Computed values

Within rev-vdW-DF2, CH2NCH2/CoAl(110) with mixed Al/Co termination is found to have a shortest bond from adsorbate C to surface Co of 1.99 Å, a shortest bond from adsorbate N to surface Al of 1.97 Å, a shortest bond from adsorbate N to surface Co of 2.09 Å, a longest C-H bond length within the adsorbate of 1.10 Å and a longest C-N bond length within the adsorbate of 1.44 Å.